First-principles data

HSE06 on r²SCAN geometries gives an O atom (bonded to 1 In and 2 Ga; 3.25 Å from the defect) at an O vacancy with one H 3.9 Å away (charge -1; as H on metal; the missing O was bonded to 2 In and 1 Ga; the metals nearest to the vacant site are In at 1.6 Å, In at 2.0 Å, In at 2.9 Å, In at 3.5 Å and Ga at 3.5 Å) in underdense amorphous InGaZnO4 of density 5.24 g/cm³ (remark: such values missed their lab check; a learned potential made the glass; metals trap two of the electrons, and in HSE06 such forms are almost never as stable as charge +1) a ¹⁷O quadrupolar coupling constant C_Q of 5.54 MHz. binary-encounter-Bethe (BEB) theory on G0W0 levels//ωB97X-D3(BJ) predicts that gaseous Co(SiH3)(CO)3 (name: tricarbonyl(silyl)cobalt) (remark: not checked against measurements) has a total electron-impact ionization cross section at 10 eV of 0.342 Å², a total electron-impact ionization cross section at 12 eV of 0.947 Å², a total electron-impact ionization cross section at 15 eV of 2.01 Å², a total electron-impact ionization cross section at 20 eV of 5.01 Å², a total electron-impact ionization cross section at 30 eV of 10.2 Å² and a total electron-impact ionization cross section at 50 eV of 15.0 Å². ωB97M-V/SMD//B3LYP-D4 predicts that the aqueous cleavage of the Si-N bond of Si(NH2)(OH)2-NHSiH3 (a cluster model of silicon nitride) by two HF (3 further explicit waters, etchant at 1 mol/L, its parts already together, associative path) (remark: this method missed its lab check; probably overstates the barrier, as another protonated group would leave first; ωB97M-V's Si-N barriers are far below those from measured etch rates) has a Gibbs free energy barrier at 25 °C (largest rise from the reactants or any preceding minimum) of 29.6 kJ/mol and a base-10 logarithm of the per-bond Eyring rate in s⁻¹ at 25 °C and a pre-associated etchant concentration of 1 mol L⁻¹ of 7.6. optB88-vdW//rev-vdW-DF2 gives the Si-terminated HfSi(210) slab with Hf(CH3) adsorbed (bulk axes b < c < a) (remark: the same calculation in rev-vdW-DF2 missed its lab check) an E_f [reference phases: Hf(s), CH4(g), H2(g)] of 0.92 eV. r²SCAN on r²SCAN+rVV10 geometries predicts that a C atom (in C8H24N4Ta; bonded to 3 H and N; one of 8 alike) of the adsorbed product of the step O-H* + Ta(NMe2)5 → O-Ta(NMe2)4* + HNMe2 on hydroxylated wurtzite ZnO(0001), with 5.6 bridging OH per nm² (coverage 0.92 per nm²) (remark: the slab has an unscreened polarization field; the product may have lower forms) has a Bader atomic charge q(C) in the electronic ground state of 0.42 e, a QTAIM charge of C in the presence of the core hole, including the hole's charge of -0.74 e, a change in adsorbate Bader electron population from the ground state to the core-hole state (overestimates electron transfer) of 0.14 and a peak-to-peak variation of the initial-state carbon 1s shift among like atoms of 0.47 eV. RPBE//rev-vdW-DF2 gives HCOO adsorbed on F-precovered Rh(111) with 9.9 F atoms per nm² (1.01 nm² cell) (remark: the same calculation in rev-vdW-DF2 missed its lab check on clean surfaces) a ΔE_f (vs. H2O(g), CH4(g), H2(g)) of 2.55 eV and a change in adsorbate binding energy from the clean surface (positive = weakened, negative = strengthened) of 0.55 eV. RPBE//rev-vdW-DF2 predicts that the reaction CN* → C* + N* on Al-terminated NiAl(100) has a forward barrier E_a,fwd, referenced to the adsorbed reactant of 1.62 eV. rev-vdW-DF2 predicts that the band of the rock of CH3 bonded to N (the 2nd highest in wavenumber of 4 such; one mode per cell) at the reacting site before the step NMe2* + H* → HNMe2 (earlier: HNMe2 dissociates at a bond to H) on uncovered (110) face of molybdenum (1.1 nm² cell) (remark: such values missed their lab check in r2SCAN+rVV10) has a band position (harmonic approximation) of 1090 cm^-1. optB88-vdW//rev-vdW-DF2 gives the surface reaction SiClOCH(CH3)2_ads → SiOCH(CH3)2_ads + Cl_ads on C54-type TiSi2(131) terminated by both Si and Ti atoms (axis convention a < b < c) (remark: the same calculation in rev-vdW-DF2 missed its lab check; no saddle, and the path may rise further) an energy barrier of the proposed pathway from the adsorbed reactant of 0.02 eV. DD-PBE0 on HSE06 geometries gives the complex formed by a carbon-for-oxygen substitution and a magnesium-for-gallium substitution in beta-Ga2O3 (space group C2/m) (charge 0, spin 1/2, on the O site with 3 Ga at a mean 1.91 Å and the Ga site with 6 O at a mean 2.00 Å, about C1 symmetry, nucleus: Ga with 6 O at 1.89 to 2.09 Å, 4.47 Å from the atom with the most spin) a ⁶⁹Ga quadrupole coupling constant of -11.3 MHz and a ∫(ρ↑ − ρ↓) dV over the atom's Voronoi cell of 0.002 electrons. HSE06 on r²SCAN geometries gives an O atom (bonded to 2 Ga and 2 Zn; to 1 Ga and 2 Zn without the defect; 1.67 Å from the defect) at an O vacancy holding one H (charge +1; as H on metal; the missing O was bonded to 2 Ga and 1 Zn; nearest metals Ga at 1.6 Å, Ga at 2.0 Å, Zn at 2.5 Å, Zn at 3.1 Å and Zn at 3.3 Å) in amorphous oxide of Ga and Zn in the atomic ratio 1:1 (remark: such values missed their lab check; a learned potential made the glass) a ¹⁷O quadrupolar coupling constant C_Q of 1.95 MHz. ωB97M-V/SMD//B3LYP-D4 with no outer waters gives aqueous [GeOCl(OH)]²⁻ (trigonal pyramidal, singlet) an E_HOMO of -7.539 eV, a LUMO energy level (E_LUMO, potentially a diffuse state) of 1.345 eV, a solvation energy ΔE_solv in implicit solvent of -904.8 kJ/mol and an electric dipole moment with respect to the center of mass of 8.03 D. LAK on r²SCAN geometries predicts that a Zn atom (bonded to 4 O at 1.89 to 2.02 Å) (the lower in coupling of 2 such) in amorphous oxide of Ga and Zn in the atomic ratio 1:2 (defect-free, quenched sample 7) (remark: such values missed their lab check; a learned potential made the glass) has a ⁶⁷Zn quadrupolar coupling constant C_Q of -19.5 MHz. HSE06 hybrid DFT gives the iron interstitial in cubic ordered AlSb0.125As0.875 (space group F-43m) (an ordered alloy) a nearest-neighbour Fe–As distance, charge state +2 of 2.48 Å, a nearest-neighbour Fe–Al distance, charge state +1 of 2.60 Å and a nearest-neighbour Fe–Al distance, charge state 0 of 2.51 Å. r²SCAN ΔSCF on r²SCAN+rVV10 geometries predicts that a Cl atom (bonded to Ga; accepting an H bond from O; one of 2 alike) of intact adsorbed GaCl3 on OH-terminated amorphous HfO2 (6.7 OH nm⁻²) (coverage 0.84 per nm²) (remark: its lab check passed, but had no case like this; one small patch, and a learned potential made the glass; a bond of the surface opens) has a BE(Cl 2p3/2) relative to E_vac of the surface prior to adsorption (single-line experimental calibration) of 204.06 eV. r2SCAN meta-GGA predicts that an extra Ti atom in amorphous HfAl2O5 (charge 0, mean over cells' lowest sites) (remark: not checked against measurements; a learned potential made the glass; an electronic state is unsure; the glass settled further in some cells) has a solution energy relative to bulk Ti of 1.23 eV and a formation energy with μ_Ti set to the energy of an isolated Ti atom of -3.41 eV. HSE06 on r²SCAN geometries predicts that InN in the P63mc structure containing 8.9×10²⁰ tin impurities per cubic centimeter on 2.78% of the indium lattice positions (periodic array of neutral dopants, at the undoped r2SCAN lattice, no spin-orbit coupling) (remark: not checked against measurements) has an E_F − E_C of 1.593 eV. r²SCAN ΔSCF gives a Zn atom (with a share of the trapped electrons; neighbours O at 1.96, 1.98 and 1.99 Å; nearest metal Zn at 2.34 Å; 4.86 Å from the defect) at interstitial H (charge -1; as a hydroxyl; nearest metals Zn at 2.3 Å, Zn at 2.3 Å, Zn at 2.6 Å, In at 2.6 Å and In at 2.6 Å) in amorphous oxide of In and Zn in the atomic ratio 1:5 (remark: not checked against measurements; a learned potential made the glass; metals trap two of the electrons, and in HSE06 such forms are almost never as stable as charge +1; without the cell's charged background, about 0.2 eV higher per unit of positive charge) a zinc 2p core-level binding energy minus its mean value in the film without defects of -0.05 eV. ωB97M-V/SMD//B3LYP-D4 predicts that Si–Ge bond cleavage in Si(GeH3)(OH)2-GeH3 (a cluster model of SiGe) by HF2⁻ in aqueous solution (6 further explicit waters, etchant at 1 mol/L, associative path) (remark: this method missed its lab check; ωB97M-V's barriers for Ge and SiGe are far above those from measured etch rates) has a Gibbs free energy barrier at 25 °C (largest rise from the reactants or any preceding minimum) of 49.1 kJ/mol, a common logarithm of the transition-state theory (TST) rate per bond per second in 1 molar etchant at 25 °C of 4.2 and a log10 k_Eyring (second order, per bond, k in L mol⁻¹ s⁻¹, dilute limit, 25 °C) of 4.2. collision-limit rate theory on r²SCAN-D4//ωB97X-D3(BJ) gives the gas-phase ligand exchange Sc(Me-amd)Cp2 + AlH3 → ScH(Me-amd)Cp + AlH2Cp (Me-amd: N,N'-dimethylacetamidinate) (remark: not checked against measurements; no saddle was found, and the real rate may be far lower; the pair may be trapped as a complex) a log10 k_∞ at 100 °C (upper limit, k_∞ in cm³ molecule⁻¹ s⁻¹) of -23.1, a log10 k_∞ at 200 °C (upper limit, k_∞ in cm³ molecule⁻¹ s⁻¹) of -19.8, a log10 k_∞ at 300 °C (upper limit, k_∞ in cm³ molecule⁻¹ s⁻¹) of -17.6 and a log10 k_∞ at 400 °C (upper limit, k_∞ in cm³ molecule⁻¹ s⁻¹) of -16.0. r²SCAN with semicore states predicts that an O atom (bonded to 2 In and 1 Ga at 1.83 to 2.17 Å) in amorphous oxide of In and Ga in the atomic ratio 1:1 (defect-free, quenched sample 7) (remark: such values missed their lab check; a learned potential made the glass; the sign means little, as η is near 1) has a ¹⁷O quadrupolar coupling constant C_Q of 4.43 MHz. r²SCAN with semicore states predicts that an O atom (bonded to 3 Ga at 1.82 to 1.95 Å) (the higher in coupling of 2 such) in amorphous Ga-Zn oxide (Ga:Zn = 5:1) (defect-free, quenched sample 3) (remark: such values missed their lab check; a learned potential made the glass) has a ¹⁷O quadrupolar coupling constant C_Q of 6.09 MHz. HSE06 hybrid DFT gives the complex formed by a niobium-for-zirconium substitution and a strontium-for-zirconium substitution in m-ZrO2 (charge -2, spin 1/2, about C1 symmetry, nucleus: O with 3 Zr at 2.07 to 2.34 Å and 1 Nb at 2.29 Å, 2.29 Å from the atom with the most spin) a Fermi contact hyperfine coupling a_iso of ¹⁷O of -0.64 MHz, an anisotropic part b of the ¹⁷O hyperfine interaction (A∥ = a_iso + 2b) of -2.91 MHz, a ∫(ρ↑ − ρ↓) dV over the atom's Voronoi cell of 0.027 electrons and a p contribution to the site's PAW-sphere spin magnetisation of 0.005 electrons. rev-vdW-DF2 with HSE06 band edges predicts that a vanadium-for-indium substitution in cubic ordered In0.25Al0.75As (space group P-43m) (an ordered alloy, with the pure elements as reservoirs) (remark: not checked against measurements) has a defect formation energy E^f for a mid-gap Fermi level of 1.07 eV and a most stable charge state with the Fermi level at midgap of 0.00 e. HSE06 hybrid DFT gives B on Si's site in 3C-SiC (space group F-43m) a magnitude of the B displacement from its lattice site for defect charge 0 of 0.30 Å. PBEsol on HSE06 geometries predicts that the complex formed by a titanium-for-hafnium substitution and a silicon vacancy in hafnon (HfSiO4) (charge -1, spin 1/2, about C2v symmetry, nucleus: Si with 4 O at 1.62 to 1.64 Å, 4.28 Å from the atom with the most spin, mean of 2 alike) (remark: the isotropic part lacks core polarization) has an isotropic HFCC of ²⁹Si of 0.74 MHz and an anisotropic HF interaction constant b for ²⁹Si (defined by A∥ = a + 2b) of -0.13 MHz. HSE06 ΔSCF on r²SCAN+rVV10 geometries predicts that an Al atom (in AlCl; bonded to Cl, and to 3 O of the surface) of the adsorbed product of the step O-H* + O-AlCl2* → (O)2AlCl* + HCl (earlier: AlCl3 monomer binds at O-H and loses Cl as HCl) on hydroxylated α-cristobalite SiO2(101) (single silanols, 4.9 OH/nm²) (coverage 0.61 per nm²) (remark: not checked against measurements; the product may have lower forms) has an Al 2p3/2 XPS peak shift in binding energy, referenced to Al with 3 bonded Cl neighbours in AlCl3 vapour of -1.80 eV. BEEF-vdW on rev-vdW-DF2 geometries predicts that an ordered monolayer of the phosphonic acid C6H2F5O3P (R-PO(OH)2 → RPO3H* + ½ H2, R = pentafluorophenyl) on bare Pt(111) (3.75 molecules per nm², 2 per cell) (remark: not checked against measurements; includes a rearrangement of the surface) has a SAM formation energy per molecule vs the unfunctionalized surface and gas-phase precursor (negative if exothermic) of -0.78 eV. optB86b-vdW on r²SCAN geometries gives an yttrium-for-niobium substitution in tetragonal Al3Nb (space group I4/mmm) (rich limits set by the pure elements or spontaneous vacancies, ignoring other compounds) (remark: not checked against measurements) an Y impurity formation energy in the Nb-rich limit, referenced to bulk Y of 1.08 eV and an Y impurity formation energy in the Al-rich limit, referenced to bulk Y of -0.60 eV. HISS predicts that Sb on Hf's site in HfZrO4 (space group Pc) (net spin 0 μB at charge +1 and 1 μB at charge 0) (remark: one charge is never the lowest (negative U); this method missed its lab check) has a (0/+) charge transition level above the VBM of 4.37 eV and a (0/+) charge transition level below the CBM of 2.12 eV. r²SCAN+rVV10 predicts that a neutral Pb atom on Si's site in clean Si(001)-(2×1) surface, ε_xx = ε_yy = −3.0% (2.22 nm² cell) has a mean distance from lead in the sixth atomic layer to its bonded host neighbours of 2.55 Å and a mean host–Pb bond length for substitutional Pb in the ninth atomic layer of 2.54 Å. ωB97M-V/C-PCM//B3LYP-D4 gives the aqueous reaction of water with the Sc2O3 model cluster Sc(OH)2(H2O)-OSc(OH)2(H2O) that breaks the Sc–O bond (3 further explicit waters, in pure water, hydrolysis) (remark: this method missed its lab check; includes the metal's uptake of water; the metal may hold too few waters; forms with a further bridge, which can be much lower, were left out) a ΔG of the reactant complex vs. separated reactants (25 °C) of -94.6 kJ/mol, a Gibbs energy of the activated complex for scandium–oxygen bond rupture minus that of the isolated reactants at 25 °C of -56.0 kJ/mol and a ΔG of the product complex vs. separated reactants (25 °C) of -67.3 kJ/mol.